DFT results

| compound | space group | theory | occupation n_3p per Al atom | centroid of the occupied Al 3p PDOS (EF = 0) [eV] | occupation n_3p per Si atom | centroid of the occupied Si 3p PDOS (EF = 0) [eV] |
|---|---|---|---|---|---|---|
| EuPdAl4Si2 | P4/mmm | r2SCAN meta-GGA | 2.0 | -4.28 | 3.0 | -4.14 |